DFT results

SiF4 adsorbed on amorphous SiO2 with 4.1 OH per nm², coverage 0.69 per nm², intact / r²SCAN+rVV10 (remark: one small patch, and a learned potential made the glass; the surface is metastable, as it has a lower form) / nearest nonbonded approach of adsorbate Si to surface O 3.05 Å / largest adsorption-induced change in Si-F bond length 0.012 Å
SiF4 adsorbed on TiN(111) terminated by a complete O layer on the sites of the next N layer, non-dissociative adsorption, θ = 1.08 nm⁻² / r²SCAN+rVV10 (remark: an idealized termination) / nearest nonbonded approach of adsorbate Si to surface O 2.99 Å / largest adsorption-induced change in Si-F bond length 0.002 Å
SiH4 adsorbed on OH-terminated Si(111), with one OH on each top Si atom, non-dissociative adsorption, θ = 0.87 nm⁻² / r²SCAN+rVV10 (remark: an idealized termination) / nearest nonbonded approach of adsorbate Si to surface O 3.10 Å / largest adsorption-induced change in Si-H bond length 0.003 Å
SiH4 on AlN(0001) terminated by a 3:1 mix of OH and H2O on the top Al atoms, non-dissociative adsorption, θ = 1.00 nm⁻² / r²SCAN+rVV10 (remark: the slab has an unscreened polarization field; the surface is metastable, as it has a lower form) / nearest nonbonded approach of adsorbate Si to surface O 3.15 Å / largest adsorption-induced change in Si-H bond length 0.003 Å